Computed values

compound & symmetry & case & theory & remark & result \\
\hline
orthorhombic ScSi & Cmcm, No. 63 & substitutional Cl (Cl_Sc) in the off-centre configuration & RPBE & not checked against measurements & formation energy relative to that of Cl's most stable site (extreme Sc-rich limit, where a native defect costs no energy) 5.74 eV; formation energy relative to that of Cl's most stable site (extreme Si-rich limit, where a native defect costs no energy) 0.00 eV; formation energy relative to that of Cl's most stable site (chemical potentials midway between their two extremes) 2.49 eV \\
cubic CoSi$_{2}$ & Fm$\bar{3}$m, No. 225 & $\mathrm{Cl_{Si}}$ defect & RPBE & not checked against measurements & formation energy relative to that of Cl's most stable site (extreme Co-rich limit, where a native defect costs no energy) 0.00 eV; formation energy relative to that of Cl's most stable site (extreme Si-rich limit, where a native defect costs no energy) 1.10 eV; formation energy relative to that of Cl's most stable site (chemical potentials midway between their two extremes) 0.42 eV \\
orthorhombic ZrSi & Cmcm, No. 63 & substitutional Cl (Cl_Zr) in the off-centre configuration & r2SCAN meta-GGA & not checked against measurements & formation energy relative to that of Cl's most stable site (extreme Zr-rich limit, where a native defect costs no energy) 6.40 eV; formation energy relative to that of Cl's most stable site (extreme Si-rich limit, where a native defect costs no energy) 0.00 eV; formation energy relative to that of Cl's most stable site (chemical potentials midway between their two extremes) 2.51 eV \\
cubic PdAl & P2$_{1}$3, No. 198 & substitutional Cl (Cl_Pd) in the off-centre configuration & RPBE & not checked against measurements & formation energy relative to that of Cl's most stable site (extreme Pd-rich limit, where a native defect costs no energy) 1.57 eV; formation energy relative to that of Cl's most stable site (extreme Al-rich limit, where a native defect costs no energy) 0.00 eV; formation energy relative to that of Cl's most stable site (chemical potentials midway between their two extremes) 0.12 eV \\
cubic NiSi$_{2}$ & Fm$\bar{3}$m, No. 225 & substitutional Cl (Cl_Ni) in the off-centre configuration & DFT (PBEsol) & not checked against measurements; the real crystal may never be dilute in its defects & formation energy relative to that of Cl's most stable site (extreme Ni-rich limit, where a native defect costs no energy) 2.06 eV; formation energy relative to that of Cl's most stable site (extreme Si-rich limit, where a native defect costs no energy) 0.00 eV; formation energy relative to that of Cl's most stable site (chemical potentials midway between their two extremes) 1.00 eV \\
Al2Ti & Cmmm & Cl on Al's site, the 2b Al site, with the a axis shorter than b & DFT (PBEsol) & not checked against measurements & formation energy relative to that of Cl's most stable site (extreme Al-rich limit, where a native defect costs no energy) 1.66 eV; formation energy relative to that of Cl's most stable site (extreme Ti-rich limit, where a native defect costs no energy) 0.00 eV; formation energy relative to that of Cl's most stable site (chemical potentials midway between their two extremes) 0.56 eV \\